With r²SCAN, we obtain for the (0 1 0) surface of Ga3AlN4 (Cm) (film thickness 8.0 Å) an electron affinity χ of 3.71 eV.
With GGA-PBEsol, we obtain for Li2ScBiS4 (C2/m) an a-axis length of 12.33 Å, a lattice parameter b of 3.776 Å, a unit cell dimension c of 6.675 Å, a density of 4.298 g/cm3, a mean nearest-neighbour distance of 2.618 Å and a β (conventional cell) of 99.90 degrees.
Calculations on Sb_Se (site 2 of 3) in W2Mo2S5Se3 (P3m1) (Sb doping level: 11.1%) with r²SCAN+D3(BJ) yield a theoretical largest gap near EF of 0.622 eV and a theoretical electronic gap between occupied and empty levels of 0.000 eV.
Calculations on neutral V_S in Zn2SSe (R3m) (relative to the pure elements, supercell of 28 atoms) with r²SCAN yield a defect formation enthalpy ΔHf of 4.13 eV.